Simulation summary

At the r2SCAN meta-GGA level, Ga on Zn's site next to N on O's site in InGaZnO4 in P2/m (Ga and Zn ordered in rows, charge 0, on the O site with 2 Ga at 1.89 to 1.90 Å and 2 Zn at 1.99 to 2.34 Å) shows a Q_Ga (Bader, single atom at r = 1.0 Å from the defect centre) of 1.90 e, a q_Bader(O) averaged over 3 atoms 2.2 Å from the defect center of -1.32 e, a q_Bader(Ga) averaged over 2 atoms 2.4 Å from the defect center of 1.82 e, a Q_Zn (Bader, single atom at r = 2.4 Å from the defect centre) of 1.26 e, a Q_O (Bader, single atom at r = 3.0 Å from the defect centre) of -1.29 e and a q_Bader(O) averaged over 2 atoms 3.4 Å from the defect center of -1.30 e.
According to r2SCAN meta-GGA, interstitial F next to interstitial H in wurtzite GaN in P63mc (charge 0) has a Q_Ga (Bader, single atom at r = 3.1 Å from the defect centre) of 1.62 e, a Q_Ga (Bader, single atom at r = 3.4 Å from the defect centre) of 1.61 e, a Q_N (Bader, single atom at r = 3.6 Å from the defect centre) of -1.61 e, a Q_N (Bader, single atom at r = 4.4 Å from the defect centre) of -1.64 e and a Q_Ga (Bader, single atom at r = 4.5 Å from the defect centre) of 1.60 e.
At the r2SCAN on r2SCAN+rVV10 geometries level, a surface Ga atom (bonded to 3 O, and to O of the adsorbate; 0.1 Å below the adsorbate-free surface's top heavy atom; Ga-O 1.81 to 1.87 Å, Ga-adsorbate O 1.87 Å) beside reacted acetic acid (split into C2H3O2 (on Ga) and H (on O)) on bare β-Ga2O3(010) (coverage 0.73 per nm²) (remark: the surface is metastable, as it has a lower form; other products may be lower) shows a ground-state partial charge on Ga from Bader analysis of 1.93 e and a Bader charge on Ga in the core-hole state, including the charge of the hole of 2.33 e.
At the r2SCAN meta-GGA level, Na on Ga's site in zinc-blende GaAs in F-43m (charge -2, atom: Ga with 4 As at 2.39 to 2.48 Å, 4.0 Å from the defect) shows a ground-state q_Bader(Ga) of 0.66 e and a defect-induced change in the Bader charge on gallium of -0.01 e.